{"formula": "tetragonal Sc2MgRh5B2", "sg": "P4/mbm, no. 127", "xc": "r²SCAN", "L* (CIELAB colour)": 77, "CIELAB a* (+ red, − green)": -1, "CIELAB b* (+ yellow, − blue)": 6, "chroma in the CIE L*a*b* colour space": 6}